DFT (PBEsol) run on Mg5Pd6Sn (space group P2/m, No. 10), (001) surface, 19.9 Å thick film finished: D(E) averaged from about 0.2 eV below to about 0.2 eV above EF = 0.415 states/eV per atom
MGGAC run on CaAg2Ga (space group R-3m, No. 166) finished: D(E) averaged from about 0.2 eV below to about 0.2 eV above EF = 0.373 states/eV per atom, Fermi velocity averaged over the Fermi surface = 8.325 10⁵ m/s
HSE06 hybrid DFT run on La5SiTe4 (space group I4/m, No. 87) finished: D(E) averaged from about 0.2 eV below to about 0.2 eV above EF = 0.465 states/eV per atom
vdW-DF2 run on BaLa8Ir4 (space group C2/m, No. 12), (110) surface, 8.2 Å thick film finished: D(E) averaged from about 0.2 eV below to about 0.2 eV above EF = 0.893 states/eV per atom
SOGGA run on V2MoRu3 (space group P4/mmm, No. 123) finished: D(E) averaged from about 0.2 eV below to about 0.2 eV above EF = 1.034 states/eV per atom
r2SCAN+D4 run on Ag2In (space group Pnma, No. 62), (010) surface, 8.4 Å thick film (remark: doubtful) finished: D(E) averaged from about 0.2 eV below to about 0.2 eV above EF = 0.284 states/eV per atom
DFT (PBEsol) run on LaRhBN (space group P4/nmm, No. 129), (001) surface, 22.4 Å thick film finished: D(E) averaged from about 0.2 eV below to about 0.2 eV above EF = 0.245 states/eV per atom
r2SCAN meta-GGA run on Sr2PdIn2Sn4 (space group I4/mmm) finished: D(E) averaged from about 0.2 eV below to about 0.2 eV above EF = 0.515 states/eV per atom